DFT results

## Pd9Sc2Zn (space group P4/mmm, no. 123)
DFT (r2SCAN) results
absorption cross section per particle volume (C_abs/V) for a small sphere immersed in water, 400 to 700 nm: 10 μm²/μm³
absorption cross section per particle volume (C_abs/V) for a small sphere immersed in water, 700 to 1350 nm: 6.9 μm²/μm³

## HfIrY (space group Pnma, no. 62)
DFT (r2SCAN) results
absorption cross section per particle volume (C_abs/V) for a small sphere immersed in water, 400 to 700 nm: 14 μm²/μm³
absorption cross section per particle volume (C_abs/V) for a small sphere immersed in water, 700 to 1350 nm: 6.9 μm²/μm³

## Ga2InY2 (space group P4/mbm, no. 127)
DFT (r2SCAN) results
absorption cross section per particle volume (C_abs/V) for a small sphere immersed in water, 400 to 700 nm: 14 μm²/μm³
absorption cross section per particle volume (C_abs/V) for a small sphere immersed in water, 700 to 1350 nm: 5.6 μm²/μm³

## Ba2GePt (space group P2_1/m, no. 11)
DFT (r2SCAN) results
absorption cross section per particle volume (C_abs/V) for a small sphere immersed in water, 400 to 700 nm: 17 μm²/μm³
absorption cross section per particle volume (C_abs/V) for a small sphere immersed in water, 700 to 1350 nm: 5.7 μm²/μm³

## Au8Ga3 (space group Cmmm, no. 65)
DFT (r2SCAN) results
absorption cross section per particle volume (C_abs/V) for a small sphere immersed in water, 400 to 700 nm: 21 μm²/μm³
absorption cross section per particle volume (C_abs/V) for a small sphere immersed in water, 700 to 1350 nm: 1.7 μm²/μm³

## hexagonal close-packed Lu
DFT (r2SCAN) results
absorption cross section per particle volume (C_abs/V) for a small sphere immersed in water, 400 to 700 nm: 16 μm²/μm³
absorption cross section per particle volume (C_abs/V) for a small sphere immersed in water, 700 to 1350 nm: 6.3 μm²/μm³

## AuInLa4 (space group P2_1/m, no. 11)
DFT (r2SCAN) results
absorption cross section per particle volume (C_abs/V) for a small sphere immersed in water, 400 to 700 nm: 20 μm²/μm³
absorption cross section per particle volume (C_abs/V) for a small sphere immersed in water, 700 to 1350 nm: 4.4 μm²/μm³

## BaCuIrRh (space group R3m, no. 160)
DFT (r2SCAN) results
absorption cross section per particle volume (C_abs/V) for a small sphere immersed in water, 400 to 700 nm: 12 μm²/μm³
absorption cross section per particle volume (C_abs/V) for a small sphere immersed in water, 700 to 1350 nm: 4.8 μm²/μm³

## Al6Pd5Zn (space group P2/m, no. 10)
DFT (r2SCAN) results
absorption cross section per particle volume (C_abs/V) for a small sphere immersed in water, 400 to 700 nm: 21 μm²/μm³
absorption cross section per particle volume (C_abs/V) for a small sphere immersed in water, 700 to 1350 nm: 6.1 μm²/μm³

## Au5BiCa6 (space group Cmmm, no. 65)
DFT (r2SCAN) results
absorption cross section per particle volume (C_abs/V) for a small sphere immersed in water, 400 to 700 nm: 34 μm²/μm³
absorption cross section per particle volume (C_abs/V) for a small sphere immersed in water, 700 to 1350 nm: 5.8 μm²/μm³

## As2S3SiY6 (space group C2/m, no. 12)
DFT (r2SCAN) results
absorption cross section per particle volume (C_abs/V) for a small sphere immersed in water, 400 to 700 nm: 14 μm²/μm³
absorption cross section per particle volume (C_abs/V) for a small sphere immersed in water, 700 to 1350 nm: 17 μm²/μm³

## Sr3Pd2Ga4 (space group C2/m)
DFT (r2SCAN) results
absorption cross section per particle volume (C_abs/V) for a small sphere immersed in water, 400 to 700 nm: 33 μm²/μm³
absorption cross section per particle volume (C_abs/V) for a small sphere immersed in water, 700 to 1350 nm: 7.1 μm²/μm³

## Ba2O6TaZn (space group Fm-3m, no. 225)
DFT (r2SCAN) results
absorption cross section per particle volume (C_abs/V) for a small sphere immersed in water, 400 to 700 nm: 2.3 μm²/μm³
absorption cross section per particle volume (C_abs/V) for a small sphere immersed in water, 700 to 1350 nm: 30 μm²/μm³

## Ni3P4Y2 (space group P-4m2, no. 115)
DFT (r2SCAN) results
absorption cross section per particle volume (C_abs/V) for a small sphere immersed in water, 400 to 700 nm: 15 μm²/μm³
absorption cross section per particle volume (C_abs/V) for a small sphere immersed in water, 700 to 1350 nm: 7.0 μm²/μm³

## CaNi3Sc2 (space group P4/mmm, no. 123)
DFT (r2SCAN) results
absorption cross section per particle volume (C_abs/V) for a small sphere immersed in water, 400 to 700 nm: 25 μm²/μm³
absorption cross section per particle volume (C_abs/V) for a small sphere immersed in water, 700 to 1350 nm: 7.0 μm²/μm³

## P4Th3Y (space group Pm-3m, no. 221)
DFT (r2SCAN) results
absorption cross section per particle volume (C_abs/V) for a small sphere immersed in water, 400 to 700 nm: 8.6 μm²/μm³
absorption cross section per particle volume (C_abs/V) for a small sphere immersed in water, 700 to 1350 nm: 22 μm²/μm³

## InNTi3 (space group Cmcm, no. 63)
DFT (r2SCAN) results
absorption cross section per particle volume (C_abs/V) for a small sphere immersed in water, 400 to 700 nm: 16 μm²/μm³
absorption cross section per particle volume (C_abs/V) for a small sphere immersed in water, 700 to 1350 nm: 5.0 μm²/μm³

## Al4CuNiSr2 (space group Amm2, no. 38)
DFT (r2SCAN) results
absorption cross section per particle volume (C_abs/V) for a small sphere immersed in water, 400 to 700 nm: 20 μm²/μm³
absorption cross section per particle volume (C_abs/V) for a small sphere immersed in water, 700 to 1350 nm: 8.4 μm²/μm³

## Ba3O7Pd2 (space group I4/mmm, no. 139)
DFT (r2SCAN) results
absorption cross section per particle volume (C_abs/V) for a small sphere immersed in water, 400 to 700 nm: 23 μm²/μm³
absorption cross section per particle volume (C_abs/V) for a small sphere immersed in water, 700 to 1350 nm: 17 μm²/μm³

## Co2GeSc6 (space group Immm, no. 71)
DFT (r2SCAN) results
absorption cross section per particle volume (C_abs/V) for a small sphere immersed in water, 400 to 700 nm: 14 μm²/μm³
absorption cross section per particle volume (C_abs/V) for a small sphere immersed in water, 700 to 1350 nm: 4.6 μm²/μm³

## BaMg5In2 (space group Immm)
DFT (r2SCAN) results
absorption cross section per particle volume (C_abs/V) for a small sphere immersed in water, 400 to 700 nm: 13 μm²/μm³
absorption cross section per particle volume (C_abs/V) for a small sphere immersed in water, 700 to 1350 nm: 4.7 μm²/μm³

## Pd2Te (space group I4/mmm, no. 139)
DFT (r2SCAN) results
absorption cross section per particle volume (C_abs/V) for a small sphere immersed in water, 400 to 700 nm: 21 μm²/μm³
absorption cross section per particle volume (C_abs/V) for a small sphere immersed in water, 700 to 1350 nm: 7.3 μm²/μm³

## Ti3BO (space group Cmcm)
DFT (r2SCAN) results
absorption cross section per particle volume (C_abs/V) for a small sphere immersed in water, 400 to 700 nm: 14 μm²/μm³
absorption cross section per particle volume (C_abs/V) for a small sphere immersed in water, 700 to 1350 nm: 5.8 μm²/μm³

## Ca2In8Ga (space group P4/mmm)
DFT (r2SCAN) results
absorption cross section per particle volume (C_abs/V) for a small sphere immersed in water, 400 to 700 nm: 10 μm²/μm³
absorption cross section per particle volume (C_abs/V) for a small sphere immersed in water, 700 to 1350 nm: 2.1 μm²/μm³

## LiNSn (space group C2/m, no. 12)
r2SCAN+rVV10 results
absorption cross section per particle volume (C_abs/V) for a small sphere immersed in water, 400 to 700 nm: 11 μm²/μm³
absorption cross section per particle volume (C_abs/V) for a small sphere immersed in water, 700 to 1350 nm: 3.5 μm²/μm³

## AlSc2Y (space group Immm, no. 71)
DFT (r2SCAN) results
absorption cross section per particle volume (C_abs/V) for a small sphere immersed in water, 400 to 700 nm: 18 μm²/μm³
absorption cross section per particle volume (C_abs/V) for a small sphere immersed in water, 700 to 1350 nm: 5.7 μm²/μm³

## MgCu4Sb2 (space group P42/mnm)
DFT (r2SCAN) results
absorption cross section per particle volume (C_abs/V) for a small sphere immersed in water, 400 to 700 nm: 13 μm²/μm³
absorption cross section per particle volume (C_abs/V) for a small sphere immersed in water, 700 to 1350 nm: 4.0 μm²/μm³

## CaInMg (space group I4/mmm, no. 139)
DFT (r2SCAN) results
absorption cross section per particle volume (C_abs/V) for a small sphere immersed in water, 400 to 700 nm: 25 μm²/μm³
absorption cross section per particle volume (C_abs/V) for a small sphere immersed in water, 700 to 1350 nm: 6.0 μm²/μm³

## CaGaPd2 (space group P6_3/mmc, no. 194)
DFT (r2SCAN) results
absorption cross section per particle volume (C_abs/V) for a small sphere immersed in water, 400 to 700 nm: 31 μm²/μm³
absorption cross section per particle volume (C_abs/V) for a small sphere immersed in water, 700 to 1350 nm: 7.0 μm²/μm³

## GePd2SiSr (space group P4/nmm, no. 129)
DFT (r2SCAN) results
absorption cross section per particle volume (C_abs/V) for a small sphere immersed in water, 400 to 700 nm: 39 μm²/μm³
absorption cross section per particle volume (C_abs/V) for a small sphere immersed in water, 700 to 1350 nm: 3.7 μm²/μm³

## B2DyIr3 (space group P6/mmm, no. 191)
DFT (r2SCAN) results
absorption cross section per particle volume (C_abs/V) for a small sphere immersed in water, 400 to 700 nm: 14 μm²/μm³
absorption cross section per particle volume (C_abs/V) for a small sphere immersed in water, 700 to 1350 nm: 4.8 μm²/μm³

## Zr3Ru3Ge2B (space group P-62m)
DFT (r2SCAN) results
absorption cross section per particle volume (C_abs/V) for a small sphere immersed in water, 400 to 700 nm: 9.9 μm²/μm³
absorption cross section per particle volume (C_abs/V) for a small sphere immersed in water, 700 to 1350 nm: 3.5 μm²/μm³